Computed values

With DFT-LDA, we obtain for CsNaZnS2 [#15] a lowest optical phonon at the zone centre (negative if imaginary) of 30.94 cm⁻¹. Calculations on the (001) facet of Nb11W [#71] (4.9 Å film) with r2SCAN meta-GGA yield a surface energy of 2.4 J/m2. Calculations on Zr4AsS5 [C2/m] with DFT (PBEsol) yield a volume of 21 Å³/atom. With HSE06+D3, we obtain for HfTiSnS6 [Cm] a mean distance from S to its 3 nearest neighbours of 2.506 Å. With r2SCAN meta-GGA, we obtain for a film with its surfaces parallel to the (100) planes of BaCuGe3 (about 9 Å thick (on the ordered crystal's own axes), with Pt for the outermost Cu) (remark: doubtful) a density of states within about 0.2 eV of the Fermi level of 0.341 states/eV per atom. With HSE06 hybrid DFT, we obtain for CoRh3As4S4 [#146] a median energy of the optical transitions of 4.491 eV and an energy of mixing from RhAsS and CoAsS in the P213 structure of 9.514 meV/atom. Calculations on the (001) surface of PbO [P212121] (13.0 Å film) with DFT-LDA yield an ionization potential of 4.9 eV. Calculations on Pb7S5Se2 [#2] with WC (remark: doubtful: it includes the strain energy of another functional's geometry) yield a formation energy of -0.6 eV/atom. With HSE06 hybrid DFT, we obtain for the (110) facet of Mg4AgGa5 [#123] (8.5 Å film) (remark: doubtful: it includes the strain energy of another functional's geometry) a surface energy of 0.7 J/m2. With HSE06 hybrid DFT, we obtain for Sb_Ti in vacancy-ordered double perovskite Rb2TiBr6 (1 in 4) a theoretical gap between filled and empty levels of 0.702 eV, a net spin moment of the cell of 1 μB and a largest spin moment on one atom of 0.171 μB. Calculations on ZrGe2O6 [#162] with SevenNet-0 (machine-learned potential) yield a bulk modulus of 201 GPa. Calculations on V_Mg× (next to 4 Ga and 8 Mg) in Mg6GaSn [#123] (32-atom cell, from the pure elements) with HSE06 hybrid DFT (remark: doubtful: it includes the strain energy of another functional's geometry) yield a formation energy of 0.6 eV. With DFT (PBEsol), we obtain for LaCrAs2 [R-3m] a longitudinal speed of sound in a polycrystal of 4.710 km/s, a transverse speed of sound in a polycrystal of 2.624 km/s and an elastic Debye temperature of 316.0 K. With PBEsol+D3, we obtain for InGa2AlO6 [#148] (remark: doubtful: it includes the strain energy of another functional's geometry) a formation energy of -2.1 eV/atom. Calculations on Pt_Ge in L21 FeCo2Ge (1 in 8) with DFT-LDA yield a density of states within about 0.4 eV of the Fermi level of 1.196 states/eV per atom, a spin polarisation near the Fermi level of -62.33 %, a net spin moment of the cell of 41.22 μB and a largest spin moment on one atom of 2.697 μB. With DFT (PBEsol), we obtain for Hf6VCN6 [I4/mmm] a formation energy of -1.6 eV/atom.